Computed values

- Na4SiGeO6 (space group Cm): GGA-PBEsol mean Si–neighbor distance (4 nearest neighbors) 1.654 Å, mean Ge–neighbor distance (4 nearest neighbors) 1.771 Å
- Ge2Si (space group P-1), Ge-site B (site 3 of 4), 1 out of 16: SevenNet-0 (machine-learned potential) substitution energy 1.07 eV
- ordered AlP0.6As0.4(11-20) surface (space group R3m), 7.9 Å thin film: PBE+D3(BJ) electron affinity 4.29 eV
- LuH3O3 (space group P6_3), Lu-site Sr, 1 out of 4: GGA-PBEsol (remark: doubtful: the moment doesn't fit the electron count, so bands are partly filled on this k-mesh) total magnetic moment per cell 0.706 Bohr magnetons, maximum local spin moment 0.060 Bohr magnetons
- InAl5As2P4 (space group P1): GGA-PBEsol formation energy -0.47 eV atom⁻¹
- In2AgNa3 (space group Fd-3m), Ag-site Zn, 1 out of 4: r²SCAN density of states within about 0.4 eV of the Fermi energy 0.331 states/eV per atom
- PdAuSn8 (space group C222), (010) surface, 5.8 Å film: GGA-PBEsol surface energy σ 0.39 J/m^2
- ordered Na1.5Li1.5Bi (space group P-6m2), Li-site Zn (9-fold site), 11.1% Zn-doped: GGA-PBE (remark: doubtful) total magnetic moment per cell 0.102 Bohr magnetons, maximum local spin moment 0.004 Bohr magnetons